Calculations on an O atom (bonded to 1 In and 3 Zn at 1.92 to 2.10 Å) in amorphous In-Zn oxide (In:Zn = 1:2) (defect-free, quenched sample 4) with LAK on r2SCAN geometries (remark: such values missed their lab check; a learned potential made the glass) yield a C_Q(¹⁷O) of 2.01 MHz. With LAK on r2SCAN geometries, we obtain for an O atom (bonded to 2 In and 2 Ga; 3.36 Å from the defect) at an O vacancy (charge 0; the missing O was bonded to 1 In, 1 Ga and 2 Zn; nearest metals Ga at 1.3 Å, Zn at 1.8 Å, Zn at 1.9 Å, In at 2.4 Å and In at 3.3 Å) in amorphous In-Ga-Zn-O (In:Ga:Zn = 2:3:1) (remark: such values missed their lab check; a learned potential made the glass; the sign means little, as η is near 1) a C_Q(¹⁷O) of 2.17 MHz.